First-principles data

tetragonal In1 Mg9 Sn2 in P4/mmm
functional: PBEsol
remark: without LO-TO splitting
highest Γ-point phonon frequency: 243 cm⁻¹

tetragonal S2 V3 in I4/mmm, under 6 GPa
functional: r2SCAN+D3(BJ)
cell volume per atom: 13 Å³/atom

orthorhombic Rh5 Ti1 in Cmmm, uniaxial strain ∥ [001]: +2%
functional: LDA
cell volume per atom: 14 Å³/atom

monoclinic Cr5 Cu1 in P2/m
functional: HSE12
density of states N(E) averaged over approximately EF ± 0.4 eV: 0.516 states/eV per atom